* Cl⁻ + SnF3⁺ ion-pair channel of gas-phase SnF3Cl under electron impact: CCSD(T)//ωB97X-D3(BJ) (remark: not checked against measurements) thermochemical threshold at 0 K 10.20 eV
* Al(CH2CHCH2)Cl2* fragmentation step giving AlCl2* + CH2CHCH2* on a RhAl(110) slab with an Al/Rh mixed termination: harmonic transition-state theory on r²SCAN+rVV10//rev-vdW-DF2 (remark: the same calculation in rev-vdW-DF2 missed its lab check on barriers) log10 kf(200 °C) in s⁻¹ 10.2, log10 kf(300 °C) in s⁻¹ 10.6, log10 kf(400 °C) in s⁻¹ 10.9, log10(k_rev/s⁻¹) at 300 °C, per site at unit coverages 7.4, log10 of the reactive uptake coefficient per gas-surface collision at T = 300 °C 0.0